{"formula": "formation of CoH(CH3)Cl2 from CoCl2 and CH4 by gas-phase oxidative addition", "xc": "ωB97X-D3(BJ)", "Co partial charge in the first reactant (Hirshfeld scheme) [e]": 0.44, "d(C–H) of the reacting bond in the second reactant [Å]": 1.10, "MBO of the reacting C–H bond in reactant 2": 1.00, "Hirshfeld partial charge on the C atom of the second reactant [e]": -0.17}